First-principles data

With WC, we obtain for MnAl (Pm-3m) (under uniaxial strain of +1.5% in the [111] direction) a D(E) averaged from about 0.2 eV below to about 0.2 eV above EF of 1.031 states/eV per atom, an avg. Fermi velocity vF of 2.627 10⁵ m/s, a spin polarisation near the Fermi level of -81.64 %, a largest local magnetic moment (spin contribution) of 1.831 μ_B, an energy relative to the unstrained structure of 2.241 meV per atom and a uniaxial stress (tension positive) of 3.827 GPa. As measured, unstrained MnAl (τ, P4/mmm) has an ordered moment of 1.94 μB (for Mn).
Calculations on 2H-VS2 with RPA@PBEsol (remark: doubtful: it includes the strain energy of another functional's geometry) yield an enthalpy of formation of -1.02 eV per atom.
Calculations on MnCu3Fe6Al6 (C2) (under biaxial strain of -1% in the (010) plane) with PET-OMat-S (machine-learned potential) yield an energy relative to the unstrained structure of 2.446 meV per atom and an average in-plane stress (σxx + σyy)/2 (tensile > 0) of -3.317 GPa.
With r2SCAN, we obtain for TiRu2MoN4 (P-3m1) (at p = 12 GPa) a D(E) averaged from about 0.2 eV below to about 0.2 eV above EF of 0.755 states/eV per atom.
With LDA, we obtain for α-NbPd3 (under biaxial strain of -2.4% in the (001) plane) an avg. Fermi velocity vF of 4.699 10⁵ m/s, an energy relative to the unstrained structure of 19.97 meV per atom and an average in-plane stress (σxx + σyy)/2 (tensile > 0) of -9.188 GPa.
Calculations on Y2Zn17 (R-3m) with PBEsol+SOC yield a computed band gap of 0.00 eV.
With r2SCAN, we obtain for TaNbTi4Mo2 (P-4m2) an atomic volume of 16.7 Å^3/atom.
With HSE06, we obtain for AuGaTe2 (I-42d) (remark: doubtful: it includes the strain energy of another functional's geometry) an enthalpy of formation of -0.33 eV per atom.